Within DFT (PBEsol), tetragonal TiHfPb2O6 in #99 is found to have a formation energy per atom of -2.56 eV/atom.
Within DFT (PBEsol), orthorhombic CuCoSi2 in #31 (-2.25% biaxial strain in the (100) plane) is found to have a DOS within ~0.2 eV of EF of 0.346 states/eV per atom.
AlBNSb in P-6m2 was studied in PBE+D3(BJ), where its formation energy per atom equals 0.37 eV/atom.
monoclinic ordered Mg0.25Zn0.75O in #8 (-1% uniaxial strain along [001]) was studied in DFT (PBEsol), where its length of lattice vector a equals 11.80 Å, its b equals 3.270 Å, its c-axis lattice parameter equals 5.553 Å, its ρ equals 4.994 g cm⁻³, its mean NN distance equals 1.967 Å and its shortest Mg–neighbor distance in the first coordination shell equals 1.958 Å.
hexagonal ordered W0.5Mo0.5Se2 in #187 was studied in r2SCAN+rVV10, where its C33 equals 47.33 GPa, its C44 equals 15.74 GPa and its Poisson's ratio νH in the Hill approximation equals 0.211.
Within DFT (PBE), orthorhombic ordered Ta0.25Nb0.75P in #25 (remark: without LO-TO splitting) is found to have an ω_max(Γ) of 386 1/cm.
trigonal PtSnS4 in #156 (+0.8% biaxial strain in the (0001) plane) was studied in PBE0, where its calculated direct band gap equals 2.902 eV.
Within PBE0@PBE, cubic AlNaCs2Cl6 in #225 (-1% biaxial strain in the (001) plane) is found to have a calculated band gap Eg of 6.36 eV.
Within DFT-LDA, C in R-3m (started as R-3m (form 1)) (remark: doubtful: the cell is unstable against strain in DFT) is found to have a C11 of 1069 GPa, a C12 of 191.3 GPa, a C13 of -4.97 GPa, a C33 of 30.63 GPa and a C44 of -10.31 GPa.
Within GW (G₀W₀@PBE), tetragonal HfAl2SrO6 in #123 (at 15 GPa) is found to have a calculated band gap Eg of 3.76 eV.
Within RPBE, cubic ZnMn in #221 (remark: not the ground state) is found to have a calculated band gap Eg of 0.00 eV.
tetragonal ordered Sn0.25Si0.75 in #115 was studied in WC, where its calculated direct band gap equals 0.499 eV.